crystal	system	method	remark	result
fluorinated (-111) surface of monoclinic HfO$_2$ with 18.3 F atoms per nm²	ligand transfer F* + Hacac → acac* + HF, which hands acac to a top Hf atom (originally bonded to 5 F and 3 O), 1.31 nm² cell	r2SCAN+rVV10	the starting site has a lower form; the surface is metastable, as it has a lower form	zero-point energy correction to the pre-reaction adsorption energy 0.08 eV; change in zero-point energy from the separated reactants to the separated products -0.05 eV
hydroxylated cubic bixbyite In$_2$O$_3$(111) with 3.4 bridging OH groups per nm²	reaction O-H* + SiMe3(NMe2) → O-SiMe3* + HNMe2 (first ligand exchange), 1.78 nm² cell	r2SCAN+rVV10	-	ΔZPE_ads before reaction 0.00 eV; zero-point correction to ΔE$_{rxn}$, from the separated reactants to the separated products 0.08 eV
fully dehydroxylated α-quartz SiO$_2$(0001) surface terminated by siloxane bridges	reaction H2S → SH* + H* (dissociative adsorption), 1.44 nm² cell	r2SCAN+rVV10	-	ZPE correction to E$_{ads}$ (before reaction) 0.03 eV
H-covered 4H-SiC(0001) with bilayer steps	reaction SiH4(g) + H* → SiH3* + H2(g) (exchange with a surface group; the molecule's Si atom gives one of its own H atoms to the leaving group, and takes the surface's) at a surface C atom at a step's edge, 2.62 nm² cell	r2SCAN+rVV10	-	ΔZPE_ads before reaction 0.03 eV; zero-point correction to ΔE$_{rxn}$, from the separated reactants to the separated products -0.13 eV
clean (001) surface of GaAs in the β2(2×4) structure	reaction H2S(g) → SH* + H* (dissociative adsorption) at the two atoms of one dimer (bare As and bare As), the dimer is a top one, 2.55 nm² cell	r2SCAN+rVV10	the adsorbed state is at another site	ΔZPE_ads before reaction 0.06 eV
otherwise H-covered Si(111)	reaction BH3(g) → BH2* + H* (dissociative adsorption) at two neighbouring top atoms (bare Si and bare Si), 1.15 nm² cell	r2SCAN+rVV10	-	ΔZPE_ads before reaction 0.05 eV; zero-point vibrational contribution to the energy of reaction, with the separated reactants as the zero of energy and the product as the final state 0.06 eV
β-Ga$_2$O$_3$(010), hydroxylated, terminal OH 5.8 nm⁻², bridging OH 5.8 nm⁻²	reaction O-H* + SnCl4 → O-SnCl3* + HCl (first ligand exchange), 1.37 nm² cell	r2SCAN+rVV10	-	ΔZPE_ads before reaction 0.04 eV; zero-point correction to ΔE$_{rxn}$, from the separated reactants to the separated products -0.11 eV
germanium (100) surface in the 2×1 reconstruction with one chlorine atom at each end of every dimer	etch step (*Ge)2(*GeCl)GeCl + MeOH(g) → (*Ge)2(*GeCl)Ge(OCH3) + HCl(g) (MeOH replacing Cl), 1.28 nm² cell	r2SCAN+rVV10	-	ZPE correction to E$_{ads}$ (before reaction) 0.05 eV; change in zero-point energy from isolated reactants to isolated products -0.10 eV
fluorinated monoclinic ZrO2(-111), with 18.0 F per nm²	etch step *ZrF4 + HCl(g) → *ZrF4-Cl + H (on 1 O) (HCl splitting its H-Cl bond), at a site with one Zr that starts bonded to O at 1.97, O at 1.99, O at 2.24, F at 2.02, F at 2.07, F at 2.16 and F at 2.36 Å, 1.33 nm² cell	r2SCAN+rVV10	the surface is metastable, as it has a lower form	ZPE correction to E$_{ads}$ (before reaction) 0.06 eV
bare rutile TiO2(110)	reaction Hf(NMe2)4 → Hf(NMe2)3* + NMe2* (dissociative adsorption), 1.15 nm² cell	r2SCAN+rVV10	charge probably enters the slab's conduction band, so it's sensitive to the k-mesh and method; sensitive to the slab's thickness	ΔZPE_ads before reaction -0.01 eV
bare InP(110) surface	etch step HBr(g) → Br (on 1 In) + H (on 1 P) (HBr splitting its H-Br bond, starting over In and P), 1.47 nm² cell	r2SCAN+rVV10	-	zero-point energy correction to the pre-reaction adsorption energy 0.03 eV; difference in zero-point vibrational energy between the product and the separated reactants 0.07 eV
bare AlAs(110)	reaction Zn(CH3)2(g) → ZnCH3* + CH3* (dissociative adsorption; ZnCH3 goes to the As atom and CH3 to the Al atom) at two bonded surface atoms (bare Al and bare As), 1.36 nm² cell	r2SCAN+rVV10	-	ΔZPE_ads before reaction 0.02 eV; zero-point vibrational contribution to the energy of reaction, with the separated reactants as the zero of energy and the product as the final state 0.04 eV